Computed values

Be₂PN₃ (Cc); DFT (PBE); bulk modulus: 217 GPa
Co₁₁Li₂₀O₃₂ (C2); r²SCAN+U; density: 4.22 g/cm³; energy above competing phases: 37 meV/atom
PdFe₃F₁₂ (C2/c); r²SCAN+U; formation energy: -2.3 eV/atom
Zn2InAlO5 (P63mc); r2SCAN meta-GGA; volume: 11 Å³/atom